Crystal & Symmetry & Case & Theory & Theoretical VBM–CBM gap [eV] \\
\hline
CdI2-type ZrTe$_{2}$ & - & +1% [11$\bar{2}$0] uniaxial strain & HSE06+D3(BJ) & 0.00 \\
Au1 Ga6 Sr1 & P4/mmm, no. 123 & - & DFT-LDA & 0.00 \\